Task: estimate the r²SCAN+rVV10 result for the reaction O-In(NMe2)2* + H2O → O-In(NMe2)(OH)* + HNMe2 (co-reactant's ligand exchange; following O-H* + In(NMe2)3 → O-In(NMe2)2* + HNMe2; the grafted In is bonded to one O and one OH of the surface) on (101) face of α-cristobalite (SiO2) bearing 4.9 single silanols (≡Si–OH) per square nanometre (1.63 nm² surface cell) (remark: the starting surface has a lower form; charges from the smooth valence density).
Answer: QTAIM charge on the reacting In atom at the transition state 1.76 e and QTAIM charge on the reacting N atom at the transition state -1.19 e

Q: What does r²SCAN+rVV10 give for the reaction N2H4 → NHNH2* + H* (dissociative adsorption) on pristine amorphous InGaZnO4 (1.16 nm² surface cell) (remark: one patch of a glass that a learned potential made; charges from the smooth valence density)?
A: The QTAIM charge on the reacting In atom at the transition state is 1.84 e, the QTAIM charge on the reacting O atom at the transition state is -1.24 e, the QTAIM charge on the reacting N atom at the transition state is -0.89 e and the QTAIM charge on the reacting H atom at the transition state is 0.59 e.